Simulation summary

Task: estimate the SG4 result for the point defect V(F)× (site 2 of 2) in francium potassium cadmium fluoride (Fr₂KCdF₆) (space group I4/m) (30-atom simulation cell) (remark: doubtful: a label or description may not fit the structure that was computed).
Answer: density of states within about 0.4 eV of the Fermi level 0.573 states/eV per atom

Task: estimate the DFT-r2SCAN result for the (0001) surface of ZrZn3 (space group P63/mmc) (6.5 Å film).
Answer: surface energy 1.6 J/m2

Task: estimate the DFT-HSE06 result for the point defect Ge(Mg)× in Mg₂GeSi₂O₈ (space group C2/m) (26-atom simulation cell).
Answer: mean outward shift of the defect site's first shell of neighbours 0.141 Å and largest shift of a host atom 0.263 Å

Task: estimate the DFT-PBEsol result for the point defect Ga(Si) (9-fold site) in zirconium silicide (Zr₅Si₃) (space group Fmmm) (substitution level 1/12).
Answer: density of states within about 0.4 eV of the Fermi level 0.944 states/eV per atom

Q: What does SevenNet-0 (machine-learned potential) give for In₆PAs₅ (space group Cm)?
A: The bulk modulus is 43 GPa.

Task: estimate the DFT-r2SCAN result for the (112̄0) face of sodium zirconium sulfide (NaZrS₂) (space group R3̄m) (film thickness 7.2 Å).
Answer: density of states within about 0.2 eV of the Fermi level 0.353 states/eV per atom

Q: What does DFT-r2SCAN give for the (0001) face of hexagonal LaBr₃ (space group P6₃/m) (film thickness 15.6 Å)?
A: The surface energy is 0.3 J/m2.

Task: estimate the PBEsol+D3(BJ) result for InSbTe₃ (space group Cm).
Answer: density of states within about 0.4 eV of the Fermi level 0.226 states/eV per atom

Task: estimate the DFT-PBEsol result for the point defect Pd(Mg) in ilmenite-type MgTiO₃ (substitution level 1/8).
Answer: net spin moment of the cell 2 μB and largest spin moment on one atom 1.132 μB

Task: estimate the DFT-PBEsol result for Ba3Mg2As4 (space group C2/m).
Answer: energy of formation -1.0 eV/atom

Task: estimate the DFT-HSE06 result for the point defect N(O) in La₂Cd₂PSbO₂ (space group P4mm) (substitution level 1/8).
Answer: substitution energy 4.3 eV

Task: estimate the DFT-r2SCAN result for the (010) surface of SiGe (space group Cm) (5.9 Å film, hydrogen-capped).
Answer: distance between the film's outermost nuclei other than H 3.912 Å and shortest distance between two atoms other than H 2.341 Å

Q: What does DFT-HSE06 give for the (010) face of intermetallic TaRh₂ (space group Cmmm) (film thickness 11.9 Å) (remark: doubtful: it includes the strain energy of another functional's geometry)?
A: The surface energy is 2.9 J/m2.

Q: What does DFT-PBEsol give for the point defect V(Ge)× in calcium gold germanide (Ca₃Au₄Ge₂) (space group C2/m) (36-atom supercell, elemental reference states)?
A: The defect formation energy is 1.4 eV.

Task: estimate the DFT-HSE06 result for the point defect Ge(Si) in lanthanum indium silicide (La₂InSi₂) (space group P4/mbm) (substitution level 1/12).
Answer: density of states within about 0.4 eV of the Fermi level 0.364 states/eV per atom

Q: What does DFT-HSE06 give for a neutral Pb-on-Pd antisite in PbPdO2 (space group Imma) (32-atom cell) (remark: doubtful: the average over energy may be far from the value at the Fermi level itself, and can even change the other way)?
A: The density of states within about 0.4 eV of the Fermi level is 0.004 states/eV per atom.

Task: estimate the MACE-MPA-0 (machine-learned potential) result for manganese germanide (Mn₅Ge) (space group Cmmm) (remark: doubtful: it relaxed to a cell whose proportions differ from the given one's by over 8%).
Answer: bulk modulus 158 GPa

Q: What does DFT-HSE06 give for a neutral Te-on-Ge antisite in PdGeTe (space group P213) (24-atom cell)?
A: The density of states within about 0.4 eV of the Fermi level is 0.269 states/eV per atom.

Task: estimate the DFT-HSE06 result for BaInAgSSe2 (space group Cmcm).
Answer: volume 25 Å³/atom

Task: estimate the DFT-PBEsol result for the (110) face of intermetallic CrRuIrGa (space group F4̄3m) (film thickness 10.5 Å) (remark: not the ground state).
Answer: mean distance to the nearest neighbour 2.513 Å, distance between the film's outermost nuclei 8.971 Å and shortest distance between two atoms 2.374 Å

Q: What does DFT-HSE06 give for the point defect Si(Al) in In₃AlAsSb₃ (space group Amm2) (substitution level 1/4)?
A: The computed widest gap near the Fermi level is 0.293 eV and the computed gap between filled and empty levels is 0.000 eV.

Q: What does MACE-MPA-0 (machine-learned potential) give for the point defect Bi(In)× (site 3 of 3) in intermetallic AuInBi (space group P3m1) (36-atom supercell, elemental reference states)?
A: The defect formation energy is 0.3 eV.

Task: estimate the DFT-HSE06 result for a film, in (110) orientation, of lanthanum platinum arsenide (LaPtAs) (~7 Å thick, indexed on the ordered crystal's axes, outermost La replaced by Gd).
Answer: largest spin moment on one atom 7.088 μB

Task: estimate the DFT-r2SCAN result for the (010) surface of Pd13Ni2 (space group P-1) (12.6 Å film).
Answer: net moment 0.5 μB/atom

Q: What does DFT (LDA) give for the (100) face of intermetallic MoRh₄Pt₄ (space group I4/mmm) (film thickness 16.3 Å) (remark: doubtful: it includes the strain energy of another functional's geometry)?
A: The surface energy is 2.9 J/m2.

Q: What does DFT-HSE06 give for Sn₃Ge₂Si (space group I4̄m2)?
A: The computed smallest direct gap is 0.323 eV and the hole mass (harmonic mean over directions) is 0.046 m_e.

Q: What does sX-LDA give for the (110) face of MgCdSSe (space group Pmn2₁) (film thickness 10.8 Å)?
A: The electron affinity is 4.1 eV.

Q: What does DFT-r2SCAN give for the point defect N(P)× (site 2 of 2) in In₄NP₃ (space group Pmm2) (32-atom simulation cell)?
A: The mean outward shift of the defect site's first shell of neighbours is -0.297 Å and the largest shift of a host atom is 0.315 Å.

Q: What does DFT-PBEsol give for the point defect Ga(In) (site 2 of 2) in intermetallic AuAg₁₅In₄ (space group P4/mmm) (substitution level 1/8)?
A: The density of states within about 0.4 eV of the Fermi level is 0.300 states/eV per atom.

Q: What does DFT-PBEsol give for a (110) film of SrMnZrN3 (about 9 Å thick (on the ordered crystal's own axes), with Pb for the outermost Sr) (remark: doubtful)?
A: The mean distance to the nearest neighbour is 2.002 Å, the height between the outermost atoms is 9.328 Å and the distance from a replaced site to the nearest atom of the rest of the film is 2.253 Å.

Q: What does DFT (LDA) give for the point defect V(In)× in intermetallic Y₅Ag₂In (space group I4/mcm) (32-atom supercell, elemental reference states) (remark: doubtful: it includes the strain energy of another functional's geometry)?
A: The defect formation energy is 2.5 eV.

Q: What does DFT-PBEsol give for the (001) face of gold tin antimonide (AuSn₃Sb) (space group P2₁/c) (film thickness 5.9 Å)?
A: The work function is 4.1 eV.